Compound & Symmetry & Case & Method & Remark & Result \\
\hline
Al2MnGe & No. 194 & - & r2SCAN & - & V/N 14.3 Å³/atom \\
PtPd5 & No. 189 & - & r2SCAN & - & mean density of states in a window of roughly ±0.2 eV centred on EF 2.100 states/eV per atom; G_Hill 35.45 GPa; E_VRH 100.3 GPa; elastic constant C11 261.1 GPa; elastic constant C12 199.3 GPa; elastic constant C13 141.5 GPa \\
Li14Mn2O9 & P-3 & +2% biaxial strain in the (0001) plane & PBEsol & - & maximum atom-resolved spin moment 3.802 μB; energy relative to the unstrained structure 3.155 meV per atom; half-trace of the in-plane stress tensor (compression negative) 2.682 GPa \\
La3MgO & No. 221 & uniaxially strained by +1% along [001] & PBEsol & - & V/N 25.8 Å³/atom \\
Cu4Y3Ge4 & No. 71 & uniaxially strained by +1.5% along [001] & r2SCAN & doubtful: the average over energy may be far from the value at the Fermi level itself, and can even change the other way & mean density of states in a window of roughly ±0.4 eV centred on EF 0.212 states/eV per atom \\
C8H5NiS5 & P21 & at 6 GPa & PBEsol & - & net magnetic moment μ 0.04 μB per atom \\
Al6PSb5 & No. 47 & at 3 GPa & r2SCAN & - & unit-cell parameter a 3.167 Å; unit-cell edge length b 7.088 Å; unit-cell edge length c 10.71 Å; D_calc 5.537 g/cm^3; mean NN distance 2.836 Å; shortest P–neighbor distance in the first coordination shell 2.589 Å \\
TaW5 & No. 123 & - & rev-vdW-DF2 & - & mean density of states in a window of roughly ±0.2 eV centred on EF 0.411 states/eV per atom \\